N12-SX run on Cu4Cd2SnSiS2Se6 [Cm, no. 8] (remark: doubtful: it includes the strain energy of another functional's geometry) finished: E_mix (ref. Cu2CdSnSSe3 and Cu2CdSiSSe3, both Cm) = 8.135 meV atom⁻¹
DFT-r2SCAN run on Hf2IrAl3 [R-3m, no. 166], neutral Al-on-Hf antisite, 24-atom cell, from the pure elements finished: ΔEf = 1.35 eV
DFT-PBEsol run on Ta2VN3 [P-6m2, no. 187], neutral vanadium vacancy, 24-atom cell finished: electronic DOS in a window of about ±0.4 eV centered on the Fermi energy = 0.355 states/eV per atom, spin polarization near EF = 18.63 %, total spin magnetic moment of the cell = 1.357 Bohr magnetons, largest on-site spin moment = 0.413 Bohr magnetons
DFT (LDA) run on MgIr2O6 [P42/mnm, no. 136], (001)-oriented surface, 9.3 Å film finished: calculated bandgap = 0.00 eV